monoclinic W₃Ni (P2₁/m) by r²SCAN -> ΔHf 0.02 eV per atom